DFT results

Crystal	System	Theory	Remark	IP_ad [eV]
gaseous SbCl(OiPr)	name: chloro(isopropoxo)antimony	ωB97M-V//ωB97X-D3(BJ)	not checked against measurements	7.46
gaseous Co(iPr-amd)2	name: bis(N,N'-diisopropylacetamidinato)cobalt	PBE0-D3(BJ)//ωB97X-D3(BJ)	not checked against measurements	6.39
gaseous MoCl4(OMe)	name: tetrachloro(methoxo)molybdenum	ωB97M-V//ωB97X-D3(BJ)	not checked against measurements	8.83